Simulation summary

1. α-quartz SiO2 (P3221), N on O's site, charge -1, C1 symmetry: r2SCAN meta-GGA interatomic distance d_N–Si from the defect N, averaged over 2 adjacent Si atoms 1.615 Å, net integrated spin magnetization 0 Bohr magnetons